Formula  Case  Theory  Remark  Result
amorphous InGaZnO4 of low density (4.75 g/cm³)  O atom (bonded to 2 In and 1 Ga at 1.82 to 2.15 Å), defect-free, quenched sample 2  LAK on r²SCAN geometries  such values missed their lab check; a learned potential made the glass  ¹⁷O quadrupole coupling constant (C_Q) 4.63 MHz
pristine TiN(100)  reaction MoF6 → MoF5* + F* at a full inhibitor layer of bis(dimethylamino)dimethylsilane (bound by SiMe2(NMe2)2 → SiC4H12N* + C2H6N*; 1.1 per nm²), less one molecule per cell,, surface cell area 1.78 nm²  r²SCAN+rVV10  -  Bader atomic charge of the Ti atom taking part in the reaction, at the transition state 1.91 e; Bader atomic charge of the Mo atom taking part in the reaction, at the transition state 2.14 e; Bader atomic charge of the F atom taking part in the reaction, at the transition state -0.73 e